First-principles data

Sr-Rh-Ag compound Sr₄RhAg₂ (C2/m, no. 12), (110) facet, film thickness 13.2 Å | SOGGA | electron work function: 2.6 eV